Calculations on Sc_Hf-Ta_Hf in polar orthorhombic hafnium dioxide (space group No. 29) with HSE (remark: some electrons of Sc_Hf–Ta_Hf(-8) may be the host's own; Sc_Hf–Ta_Hf(-8) may not be converged; some electrons of Ta_Hf(-5) may be the host's own; Ta_Hf(-5) may not be converged) yield an E_b for (Sc_Hf–Ta_Hf)⁻⁸ from Sc_Hf⁻¹ + Ta_Hf⁻⁵ + 2 e⁻ (> 0 is attractive) of -0.38 eV.